Simulation summary

SrGe2Br5Cl [Cm] | r2SCAN | mean distance from the Ge site to its 7 nearest neighbours: 2.997 Å